Computed values

Crystal & Symmetry & System & Functional & Remark & Result & observed \\
\hline
HfSiTe & - & I-on-Te substitution ($\mathrm{I_{Te}}$) in a sheet, under +0.5% of biaxial strain in its plane, 1 in 8 & r2SCAN+rVV10 & doubtful & density of states within about 0.4 eV of the Fermi level 0.260 states/eV per atom & - \\
ordered Sc$_{0.5}$Al$_{0.5}$BN$_2$ & P3m1 & - & LDA & - & mean electron mass 1.23 m_e & - \\
Ta$_2$VC$_3$ & I4/mmm & (110) facet, 6.5 Å film & PBEsol & - & surface energy 1.7 J/m2 & - \\
LaPd$_2$AsP & I4mm & - & r²SCAN & - & density of states within about 0.4 eV of the Fermi level 0.303 states/eV per atom; energy of mixing from LaPd2As2 and LaPd2P2 in the I4/mmm structure -0.356 meV/atom & - \\
Sb$_2$Se$_2$Te & R3m & two-dimensional crystal, 1 layer & optB88-vdW & doubtful & ionization energy 5.7 eV & - \\
Mg$_3$Cd$_3$S$_3$TeSe$_2$ & P31m & - & PBE & - & hole mass (harmonic mean over directions) 0.469 m_e; shear modulus (Hill average) 15.58 GPa; Young's modulus (Hill average) 42.10 GPa; highest zone-centre vibration of the computed cell 324.7 cm⁻¹; energy of mixing from MgCdSTe and MgCdSSe in the P3m1 structure -1.492 meV/atom & - \\
Ti$_2$NbN$_3$ & I4/mmm & - & PBEsol & - & density of states within about 0.2 eV of the Fermi level 0.434 states/eV per atom & - \\
beta-Sn & - & (110) facet, 6.3 Å film & PBE & - & work function 4.1 eV & Sn (I41/amd): work function 4.38 eV (average of many determinations) \\